First-principles data

compound & case & theory & remark & electric quadrupole coupling constant C_Q of the ²H nucleus [MHz] & electric field gradient asymmetry parameter \\
\hline
amorphous InGaZnO4 (cooled at 3 K/ps) & H atom (of a hydroxyl; nearest O at 1.017 and 1.54 Å; its O has Ga at 1.84 Å (which has 4 O), Ga at 1.99 Å (3 O)) at interstitial H (charge -1; as a hydroxyl; nearest metals Ga at 2.4 Å, Ga at 2.4 Å, Zn at 2.5 Å, In at 3.1 Å and In at 3.2 Å) & HSE06 on r2SCAN geometries & such values missed their lab check, which had only other elements; a learned potential made the glass; metals trap two of the electrons, and in HSE06 such forms are almost never as stable as charge +1; includes a lasting rearrangement of the glass & 0.160 & 0.10 \\
amorphous In-Ga-Zn-O (In:Ga:Zn = 5:1:6) & H atom (neighbours Zn at 1.67 Å (which has 3 O), Zn at 1.77 Å (4 O); nearest O at 2.50 and 2.71 Å) at interstitial H (charge -1; as H on metal; nearest metals Zn at 1.7 Å, Zn at 1.8 Å, In at 2.6 Å, In at 2.9 Å and Ga at 3.0 Å) & HSE06 on r2SCAN geometries & such values missed their lab check, which had only other elements; a learned potential made the glass; usually not the lowest form at this charge & 0.049 & 0.62 \\